{"formula": "wurtzite GaN", "case": "S_N–Sc_Ga pair, charge +1, C3v symmetry, local vibrational mode: the highest of 2, 2-fold degenerate, in a phonon gap", "xc": "RPBE at r²SCAN's lattice", "remark": "its lab check passed, but had no case like this", "harmonic vibrational frequency [1/cm]": 392}
{"formula": "α-Ga2O3 (R-3c) doped with Nb on 3.12% of the Ga sites (1.3×10²¹ cm⁻³)", "case": "regularly spaced neutral dopants, constrained to the pristine r2SCAN cell, no SO coupling", "xc": "LAK on r²SCAN geometries", "remark": "not checked against measurements", "calculated Eg (undoped host) [eV]": 3.834}
{"formula": "WO3(001) (monoclinic phase, bare surface)", "case": "etch step *W + *OH + HF(g) → *W-F + H2O(g) (HF turning OH into H2O; once the site has reacted with 1 HF), 1.08 nm² surface cell", "xc": "ωB97M-V//r²SCAN+rVV10", "remark": "not checked against measurements", "adsorption energy of the unreacted molecule (negative = exothermic) [eV]": -0.79, "reaction energy from the separated reactants to the separated products [eV]": 1.39, "energy of the separated products relative to the separated reactants, at the most favourable site found [eV]": 0.05, "ΔE from separated reactants to adsorbed products, prior to desorption [eV]": -0.86}
{"formula": "amorphous indium gallium zinc oxide with an atomic ratio of In:Ga:Zn = 2:3:1", "case": "Ga atom (bonded to 4 O; to 5 O without the defect; 2.43 Å from the defect) at an O vacancy holding one H (charge +1; as H on metal; the missing O was bonded to 2 In and 2 Ga; nearest metals In at 2.1 Å, Ga at 2.2 Å, Ga at 2.4 Å, In at 2.5 Å and Zn at 2.9 Å)", "xc": "DFT-r2SCAN", "remark": "not checked against measurements; a learned potential made the glass; without the cell's charged background, about 0.2 eV higher per unit of positive charge; with the core hole its sign may differ", "Ga 1s BE shift (initial state only) vs. mean Ga BE of the defect-free film [eV]": -0.05, "initial-state gallium 1s core-electron binding energy minus that of the same atom without the defect [eV]": -0.17}
{"formula": "second transition state in the aqueous cleavage of the Si-Si bond of SiH2F-SiH3 (a cluster model of silicon) by OH⁻ with N(CH3)4⁺", "case": "3 further explicit waters, etchant at 1 mol/L, its parts already together, associative path; at this point: Si-Si breaks and H transfer", "xc": "B3LYP-D4/C-PCM", "internuclear distance of the scissile Si–Si bond to the leaving group [Å]": 3.399, "imaginary frequency (absolute value) [1/cm]": 78}
{"formula": "reaction Hf(N(CH3)2)4(NH2)* → Hf(N(CH3)2)4(NH)* + H* on Hf/N-terminated HfN(100)", "xc": "r²SCAN+rVV10//rev-vdW-DF2", "remark": "the same calculation in rev-vdW-DF2 missed its lab check", "reaction barrier measured from the adsorbed reactant [eV]": 1.19}
{"formula": "isolated Pd adatom on the clean p(2×2) buckled-dimer Ge(100) surface", "case": "any adsorbate–surface reaction included", "xc": "DFT-PBEsol", "remark": "the same calculation in r2SCAN+rVV10 missed its lab check; an atom lies within the surface; it reacts with the surface, and a lower structure may well be missing", "energy gain on adsorption of an isolated atom, E(slab) + E(free atom) − E(adatom/slab) [eV]": 4.76}
{"formula": "tetragonal SrTiO3", "case": "Ir_Ti defect, M_tot = 1 μ_B at q = 0, M_tot = 0 μ_B at q = -1", "xc": "DFT-HSE06", "remark": "depends on the cell's size; may include a distortion of the host itself; such energies were too low in their lab check", "vertical PL energy, conduction band electron captured by the defect at q = 0 [eV]": 0.68, "vertical defect-to-conduction-band transition energy, initial charge -1 [eV]": 2.28, "vertical emission energy for recombination of a valence band hole with the defect in charge state -1 [eV]": 1.08, "E_opt (vertical), hole photoionization to the valence band from charge 0 [eV]": 2.68}
{"formula": "hydroxylated rutile SnO2(110), with 4.7 terminal OH and 4.7 bridging OH per nm²", "case": "ordered monolayer of the aminosilane C10H17NSi (O-H* + R-SiMe2(NMe2) → O-SiMe2R* + HNMe2, R = phenyl), packing density 3.11 molecules/nm², 2 per supercell", "xc": "rev-vdW-DF2", "remark": "not checked against measurements; sensitive to the slab's thickness", "grafting energy per molecule from the vapour onto the ungrafted surface (favourable when negative) [eV]": -0.35, "grafting energy per unit area from the vapour onto the ungrafted surface (negative = favourable) [eV/nm²]": -1.1}
{"formula": "bixbyite In2O3", "sg": "Ia-3", "case": "Se on O's site, charge +1, spin 1/2, about C1 symmetry, nucleus: In with 5 O at 2.09 to 2.24 Å and 1 Se at 2.90 Å, 2.9 Å from the atom with the most spin", "xc": "r²SCAN on HSE06 geometries", "remark": "this charge is never the stable one", "Voronoi atomic spin population ρ [electrons]": 0.031}
{"formula": "hydroxylated (-111) surface of monoclinic HfO2 with 2.3 terminal OH/nm² and 2.3 bridging OH/nm²", "case": "band of the antisymmetric Hf-O stretch of O bonded to three Hf and Mo (mixed with the Mo-O stretch of OH bonded to Hf and Mo; the 3rd highest in wavenumber of 3 such; one mode per cell) at the reacting site after the step O-MoF5* + H2O → O-MoF4(OH)* + HF (earlier: MoF6 binds at O-H and loses F as HF), cell area 1.3 nm²", "xc": "rev-vdW-DF2", "remark": "such values missed their lab check in r2SCAN+rVV10; other bonds also changed, which the equation doesn't show; the product may have lower forms; less sure, as it couples to atoms that were held", "harmonic frequency [1/cm]": 455}
{"formula": "4H-SiC", "sg": "P6_3mc, hexagonal", "case": "F_C–Ti_Si pair, lowest formation energy configuration for each q", "xc": "DFT-HSE06", "remark": "not checked against measurements", "V_rel (q = 0) [Å^3]": 9.6, "strain derivative of the formation energy in charge state 0 under tensile biaxial strain in the (001) plane [meV/%]": -13, "strain derivative of the defect formation energy for uniaxial stress along [100] (tensile strain positive), charge state 0, minimum over defect orientations [meV/%]": -8, "rate of change of the formation energy with uniaxial-stress tensile strain along [100], q = 0, highest value over orientations [meV/%]": -4}
{"formula": "PH3 on an unpassivated rutile GeO2(110) surface", "case": "not dissociated, surface concentration 0.93E14 cm-2", "xc": "r²SCAN+rVV10", "shortest adsorbate–surface P–Ge distance [Å]": 2.47, "largest Δr(P–H) upon adsorption [Å]": -0.015}
{"formula": "(111) face of bare aluminum", "case": "ordered monolayer of the carboxylic acid C7HF5O2 (R-COOH → RCOO* + ½ H2, R = pentafluorophenyl), packing density 2.9 molecules/nm², 1 per supercell", "xc": "BEEF-vdW on rev-vdW-DF2 geometries", "remark": "this kind of calculation missed its lab check; such changes were mostly too negative; a thicker slab binds a little more weakly", "Φ_coated − Φ_uncoated [eV]": 0.13}
{"formula": "cadmoselite (CdSe)", "case": "Be_Cd defect", "xc": "r²SCAN+rVV10 with HSE06 band edges", "sole stable charge state [e]": 0.00}
{"formula": "free-standing (111) slab of nonpolar orthorhombic (Pbcn) Hf0.5Zr0.5O2 with 8 cation layers", "case": "bare slab with cations ordered in alternating Hf and Zr planes, Miller indices for a 4.9 × 5.7 × 5.2 Å cell", "xc": "r²SCAN+rVV10", "remark": "not checked against measurements; it may have no barrier to the lower form; only metastable", "average metal–oxygen bond distance for O bonded to 2 cations on the side with the higher vacuum level [Å]": 1.98, "average Bader charge of 2-fold cation-coordinated oxygen at the higher-vacuum-level surface [e]": -1.26, "average metal–oxygen bond distance for O bonded to 3 cations on the side with the higher vacuum level [Å]": 2.13, "average Bader charge of 3-fold cation-coordinated oxygen at the higher-vacuum-level surface [e]": -1.36}